| Crystal | Symmetry | Case | Functional | Remark | Result | expt. |
|---|---|---|---|---|---|---|
| PbSn intermetallic | Pmma | - | GGA-PBEsol | - | D(E) averaged from about 0.2 eV below to about 0.2 eV above EF 0.179 states/eV per atom; ⟨vF⟩ 6.158 10⁵ m/s | - |
| α-WO3 | P4/ncc | N_O defect (next to 1 W), x_N = 8.33% | r²SCAN | - | calculated widest gap in the density of states around EF 0.533 eV; calculated HOMO-LUMO gap 0.000 eV | undoped WO3 (phase not stated): band gap 2.8 eV (indirect, approximate) |
| ScVS2Se2 | P3m1 | Br substituting for S (next to 3 V), 1 in 8 | vdW-DF-C09 | - | D(E) averaged from about 0.4 eV below to about 0.4 eV above EF 0.534 states/eV per atom; spin polarisation of the electronic states near the Fermi level -11.97 %; total spin moment ms of the cell 2.097 μB; largest single-site spin moment (m_max) 0.549 μB | - |
| ordered LiCl0.75Br0.25 | C2/m | - | GGA-PBEsol | - | mean atomic volume 17.1 Å³/atom | - |
| ordered ZnGa0.5Al0.5InO4 | C2/m | - | HSE06@PBE | - | calculated band gap Eg 3.23 eV | - |
| Zr5CN4 | C2/m | (100) face, 14.0 Å thin film | GGA-PBEsol | - | specific surface energy 2.84 J/m2 | - |
| wurtzite InAs | P63mc | (11-20) surface, 4.3 Å film | GGA-PBEsol | - | specific surface energy 0.43 J/m2 | InAs (F-43m): surface energy 0.43 J/m² (single crystal, (110) face, indentation) |
| PbBi intermetallic | Fm-3m | (001) face, 16.0 Å thin film | WC | doubtful: it includes the strain energy of another functional's geometry | specific surface energy 0.32 J/m2 | - |